Calculated properties

crystal	space group	system	method	result
As₄HfPd₄Zr₂	Pm	+0.75% uniaxial strain parallel to [001]	PBEsol	cell volume per atom 17.7 Å^3/atom
MnPt₅Zn₄	P4/mmm	-	rVV10	ΔE_f -0.48 eV/atom
Hf₅Si₂Sn	I4/mcm	-	PET-OMat-S (machine-learned potential)	B_0 124 GPa
Sn2Si4C5Ge	Pmm2	at 5 GPa	PBEsol	cell volume per atom 12.9 Å^3/atom
methane (CH₄)	I4̄3m	under 0.5 GPa pressure	PET-MAD-S 1.6+D3(BJ) (machine-learned potential)	minimum optical phonon frequency ω_min at the Γ point (imaginary modes negative) 187.2 cm^-1
Mo₅Sn₂V	P4̄m2	-	MACE-MPA-0 (machine-learned potential)	cell volume per atom 16.5 Å^3/atom
Ni2V2Se3S3	Pm	-	r2SCAN	calculated band gap E_g 0.00 eV
AlFe₆Ge	P6̄m2	spin-restricted	PBEsol	unit-cell edge length a 4.992 Å; cell parameter along the c axis 3.984 Å; density ρ 8.395 g/cm3; mean nearest-neighbour (NN) spacing 2.456 Å